First-principles data

When Ta dissolved in RuSi (ruthenium monosilicide) (Pm-3m) (rich limits set by the pure elements or spontaneous vacancies, ignoring other compounds) is calculated with optB86b-vdW on r2SCAN geometries (remark: the same calculation in r2SCAN missed its lab check; this route is in doubt), the equilibrium activation energy Q for diffusion via Ru vacancies in the Ru-rich limit, measured from its lowest-energy site is 5.40 eV and the equilibrium activation energy Q for diffusion via Ru vacancies in the Si-rich limit, measured from its lowest-energy site is 3.93 eV. We ran PBEsol on r2SCAN geometries on In dissolved in RuAl (ruthenium aluminide) (Pm-3m) (rich limits set by the pure elements or spontaneous vacancies, ignoring other compounds) (remark: the same calculation in r2SCAN missed its lab check; this route is in doubt) and found that its equilibrium activation energy Q for diffusion via Ru vacancies in the Ru-rich limit, measured from its lowest-energy site is 4.43 eV, its equilibrium activation energy Q for diffusion via Al vacancies in the Ru-rich limit, measured from its lowest-energy site is 5.58 eV, its equilibrium activation energy Q for diffusion via Ru vacancies in the Al-rich limit, measured from its lowest-energy site is 2.82 eV and its equilibrium activation energy Q for diffusion via Al vacancies in the Al-rich limit, measured from its lowest-energy site is 8.98 eV.